Computed values

## cubic tantalum carbide in #225, random substitution of tantalum by molybdenum, concentration 6% on the tantalum sublattice, 2.9 per 100 sites overall
GGA-PBEsol results
typical Mo–Mo nearest-neighbor distance: 4.77 Å
typical separation of Mo from its nearest Ta neighbour: 3.07 Å
typical separation of Mo from its nearest C neighbour: 2.20 Å
typical Ta–Ta nearest-neighbor distance: 3.11 Å
typical separation of Ta from its nearest C neighbour: 2.20 Å
typical C–C nearest-neighbor distance: 3.12 Å

## Al8Mo3 in C2/m, antisite disorder, long-range order parameter 0.75, where 1 is ordered and 0 random
GGA-PBEsol results
remark: a cell changed shape, which a film might not allow
typical Mo–Mo nearest-neighbor distance: 3.00 Å
typical separation of Mo from its nearest Al neighbour: 2.60 Å
typical Al–Al nearest-neighbor distance: 2.66 Å

## MoSi2 in I4/mmm, antisite disorder, long-range order parameter 0.50, where 1 is ordered and 0 random
GGA-PBEsol results
remark: the lattice partly rebuilt itself on relaxing; a cell changed shape, which a film might not allow
typical Mo–Mo nearest-neighbor distance: 2.88 Å
typical separation of Mo from its nearest Si neighbour: 2.48 Å
typical Si–Si nearest-neighbor distance: 2.47 Å